Computed values

Task: estimate the rev-vdW-DF2 result for rhombohedral HgGaSSe [R3m, no. 160].
Answer: density of states within about 0.2 eV of the Fermi energy 0.569 states/eV per atom

Task: estimate the RPBE result for beta-LiAl [Fd-3m].
Answer: heat of formation -0.18 eV atom⁻¹
In experiments on LiAl (Fd-3m), the formation enthalpy is -48.1 kJ/mol, or -0.249 eV/atom (298 K).

Task: estimate the CHGNet 0.3.0 (machine-learned potential) result for trigonal ordered Hg0.5Zn0.5Se0.25S0.25Te0.5 [P3m1, no. 156] (ε_[0001] = +3%, uniaxial).
Answer: E_strain 2.490 meV/atom and uniaxial stress σ (positive in tension) 0.915 GPa

Q: What does DFT-PBEsol give for Sc2InGaO6 [R3]?
A: The electron effective mass is 0.46 mₑ.

Task: estimate the DFT-PBEsol result for orthorhombic ordered Hf0.25Zr0.5Ti0.25O2 [Pmm2, no. 25] (under 12 GPa).
Answer: longest O bond length in the first coordination shell 2.584 angstrom and (V − V0)/V0 -4.145 %

Q: What does DFT-PBEsol give for rhombohedral YInGa2O6 (yttrium indium gallium oxide) [R3, no. 146] (constrained to the ScInGa2O6 lattice)?
A: The mean nearest-neighbour distance is 2.001 angstrom and the mean distance d_avg of the 6 nearest atoms from the Y site is 2.229 angstrom.

Task: estimate the GW (G₀W₀@PBE) result for TlAlPAs [P3m1].
Answer: computed direct gap Eg,dir 0.625 eV

Q: What does DFT-PBEsol give for tetragonal intermetallic MnCoPd3Ni3 [P-4m2, no. 115] ([001] axis strained by +2%, remaining dimensions unchanged)?
A: The density of states within about 0.2 eV of the Fermi energy is 1.095 states/eV per atom, the spin polarization ratio near the Fermi energy is -69.00 %, the largest single-site spin moment (m_max) is 3.721 Bohr magnetons, the E_strain is 4.062 meV/atom and the uniaxial stress σ (positive in tension) is 5.124 GPa.

Task: estimate the PBE0 result for trigonal In3Sc2AlN6 (indium scandium aluminum nitride) [P31m, no. 157] (constrained to the In3AlGa2N6 lattice).
Answer: computed electronic band gap 3.55 eV

Q: What does DFT-r2SCAN give for rhombohedral GeSb2Se2Te2 [R-3m, no. 166] ((0001)-plane biaxial strain: +3%)?
A: The density of states within about 0.2 eV of the Fermi energy is 0.194 states/eV per atom, the E_strain is 11.84 meV/atom and the average in-plane stress (σxx + σyy)/2 (tensile > 0) is 2.183 GPa.

Q: What does DFT-r2SCAN give for monoclinic Bi5Sb3Te12 [Pm, no. 6]?
A: The heat of formation is -0.18 eV atom⁻¹.

Task: estimate the MACE-MPA-0 (machine-learned potential) result for NbRuSb half-Heusler.
Answer: lowest zone-center optical phonon frequency (negative if imaginary) 186.4 cm⁻¹